DFT results

hafnium titanium vanadium silicide HfTiVSi6 (space group #8) by PET-OMAD-S (machine-learned potential) (remark: doubtful: it relaxed to a cell whose proportions differ from the given one's by over 8%) -> bulk modulus B 140 GPa
Ti-Rh-Pd compound TiRh2Pd (space group #123) by PBEsol -> bulk modulus B 243 GPa